First-principles data

formula; symmetry; case; functional; result
K2AgF4; I4/mmm; +1.5% biaxial strain in the (110) plane, other dimensions held; PET-MAD-S 1.6 (machine-learned potential); "strain energy per atom 2.453 meV atom⁻¹; mean in-plane stress (negative in compression) 1.424 GPa"
monoclinic PtPd2NiSi4; Pm, No. 6; +2.25% uniaxial strain parallel to [010]; MACE-MPA-0 (machine-learned potential); "strain energy per atom 1.693 meV atom⁻¹; σ_uniaxial (tensile > 0) 1.681 GPa"